First-principles data

monoclinic zirconium tin molybdenum telluride (Zr2SnMoTe8) in P2/m | DFT-LDA (remark: not the ground state; doubtful: it includes the strain energy of another functional's geometry) | mixing energy relative to ZrMoTe4 and ZrSnTe4 in the P21/m structure 52.26 meV per atom